Calculated properties

r2SCAN+rVV10 predicts that the etch step (*Si)GeHCl2 + HF(g) + H2O(g) → *SiH + GeHCl2F(g) + H2O(g) (HF breaking the last Ge-Si back bond, with H2O as the proton's relay) on (111) surface of silicon with every outermost atom terminated by a single hydrogen atom (lateral cell size: 1.15 nm²) has a ν_imag(TS) (lower bound) of 280 cm^-1.